Calculated properties

Compound & Space group & System & Theory & Remark & Result \\
\hline
Ba$_2$SrPt & Pnna & (0 1 0) facet, terminated by Sr over Ba & DFT-r2SCAN & - & work function 2.44 eV \\
h-BN & P63/mmc & C on B's site next to N on B's site & DFT-HSE06 & some electrons of C_B–N_B(-2) may be the host's own; the host may rearrange around N_B(-1) & binding energy (positive if they attract) (Fermi level at the conduction band's bottom) 1.84 eV \\
RbInP$_2$O$_7$ & P2$_1$/c & (1 1 0) facet, terminated by O over a half layer of Rb$_2$O$_2$ and Rb & DFT-r2SCAN & - & surface energy 0.53 J/m2 \\
Li2PdO2 & Immm & Zn on Li's site & DFT-HSE06 & further charges may be stable & transition level above valence band (+1/0) 2.36 eV; transition level below conduction band (+1/0) 0.84 eV \\